{"formula": "YBO3", "sg": "Cmcm", "xc": "hybrid DFT (HSE06)", "computed electronic band gap [eV]": 6.0}
{"formula": "InSe₃Si", "sg": "P3̄1m, no. 162", "xc": "r2SCAN+rVV10", "theoretical density [g/cm³]": 5.05, "signed distance to the hull of all other phases (positive above) [meV per atom]": -52, "crystal binding energy relative to isolated atoms [eV/atom]": 3.73}
{"formula": "CeSi2", "sg": "Cmcm", "xc": "DFT (r2SCAN)", "largest site-resolved magnetic moment [μ_B]": 0.67, "spontaneous magnetization [T]": 0.00, "magnitude of the spin polarization at the Fermi level [%]": 0.0, "energy gain of the FM state over the most stable alternative spin configuration [meV per magnetic atom]": -19}
{"formula": "GaNi₃", "sg": "Pm3̄m, no. 221", "xc": "DFT-LDA", "computed electronic band gap [eV]": 0.0, "observed": "band gap = 0 eV (Cu3Au type, a metal, no gap)"}
{"formula": "Na₃NbO₄", "sg": "Pmn2₁, no. 31", "xc": "hybrid DFT (HSE06)", "computed electronic band gap [eV]": 5.7}
{"formula": "Ba₂Cu₃Pd", "sg": "P6/mmm, no. 191", "xc": "DFT (r2SCAN)", "magnetic moment [μB/atom]": 0.0}
{"formula": "Th6Bi2Sb", "sg": "I4/mmm", "xc": "r2SCAN+rVV10", "charge-current spin polarization Pj (majority spin positive) [%]": 0.0}
{"formula": "Bi₄SnTe₄", "sg": "P3̄m1, no. 164", "xc": "hybrid DFT (HSE06)", "E_form [eV/atom]": -0.2}